Simulation summary

Calculations on RhCo3Pt2 in P2/m with WC yield a near-Fermi-level density of states (DOS, window half-width ≈ 0.2 eV) of 1.338 states/eV per atom, a spin polarization near the Fermi level of -35.25 % and a maximum atom-resolved spin moment of 1.801 μB.
With r2SCAN+SOC, we obtain for YbPdAu4 in No. 216 a cell volume per atom of 19.0 Å³/atom.
Calculations on TaCuAl4 in No. 123 with PBEsol yield a bulk modulus K of 103 GPa.
Calculations on damiaoite (PtIn2) with PBEsol yield a formation energy per atom of -0.48 eV per atom.
Calculations on TaPdS2 in P-6m2 with PET-OMat-S (machine-learned potential) yield a bulk modulus K of 106 GPa.
With MS0, we obtain for Nb3IrNi2 in No. 123 a near-Fermi-level density of states (DOS, window half-width ≈ 0.2 eV) of 0.887 states/eV per atom.
With SCAN, we obtain for MoZn2Ga in No. 123 a near-Fermi-level density of states (DOS, window half-width ≈ 0.2 eV) of 0.568 states/eV per atom and a mean carrier speed at the Fermi energy of 3.770 10⁵ m/s.
With rVV10, we obtain for TaNbAgCl12 in P1 a modulus of rigidity (Hill average) of 9.52 GPa, an isotropic Young's modulus in the Voigt–Reuss–Hill (VRH) scheme of 24.50 GPa, a highest Γ-point phonon frequency of the simulation cell of 388.2 cm^-1, a Ta2AgCl12–Nb2AgCl12 mixing energy (P-1 endmembers as reference) of -0.028 meV atom⁻¹ and a Poisson's ratio from the Hill-averaged bulk and shear moduli of 0.286.
Calculations on SrPd2Al in No. 59 with HSE06 yield a near-Fermi-level density of states (DOS, window half-width ≈ 0.2 eV) of 0.311 states/eV per atom.
Calculations on V3Cu in Cmmm (at 10 GPa) with HSEsol (remark: without LO-TO splitting) yield a highest Γ-point phonon frequency of 290 cm^-1.
Calculations on ordered Ga0.625Al0.375P in No. 156 with PET-OMat-S (machine-learned potential) (remark: without LO-TO splitting) yield a highest Γ-point phonon frequency of 450 cm^-1.
With r2SCAN+D3(BJ), we obtain for Pt3SSe2Te3 in No. 156 (+2% uniaxial strain along [1-100]) a lowest zone-centre optic mode frequency (negative when imaginary) of 28.71 cm^-1.
With HSE06, we obtain for HfTi2N in No. 65 a formation energy per atom of -1.10 eV per atom.
Calculations on Ga3Al2P3As2 in No. 44 with PBEsol yield a hole effective mass mh* harmonically averaged over directions of 0.224 m0, a modulus of rigidity (Hill average) of 46.30 GPa, an isotropic Young's modulus in the Voigt–Reuss–Hill (VRH) scheme of 116.3 GPa, a Poisson's ratio from the Hill-averaged bulk and shear moduli of 0.256 and an empirically estimated Vickers hardness of 6.991 GPa.
With r2SCAN+SOC, we obtain for In3PtSn8 in Pm-3m a cell volume per atom of 28.5 Å³/atom.
With PBEsol, we obtain for KNa2BiBr6 in R3 (+1.6% biaxial strain in the (0001) plane, other dimensions held) a calculated Eg^dir of 3.658 eV.
With PET-MAD-S 1.6 (machine-learned potential), we obtain for GeSn5C2 in Pmm2 a cell volume per atom of 23.8 Å³/atom.
Calculations on LaSrMg4 in No. 216 with MACE-MPA-0 (machine-learned potential) yield a bulk modulus K of 28 GPa.
Calculations on TiGeO4 in No. 65 (at 15 GPa) with mBJ yield a calculated electronic band gap of 2.61 eV.
Calculations on 2H-YCuO2 in P63/mmc with PBEsol yield a cell volume per atom of 15.0 Å³/atom.
With r²SCAN, we obtain for FeRh4Ge3 in No. 123 (on the lattice of FeCo4Ge3) a lowest zone-centre optic mode frequency (negative when imaginary) of 84.43 cm^-1.
Calculations on Sc2TiZn6 in No. 191 with WC yield a total magnetic moment per atom of 0.07 μB per atom.
Calculations on MgPdNiIn in F-43m with SOGGA11 yield a near-Fermi-level density of states (DOS, window half-width ≈ 0.2 eV) of 0.550 states/eV per atom and a mean carrier speed at the Fermi energy of 6.534 10⁵ m/s.
Calculations on ordered Ge0.625Sn0.375 in No. 160 with SevenNet-l3i5 (machine-learned potential) yield a formation energy per atom of 0.02 eV per atom.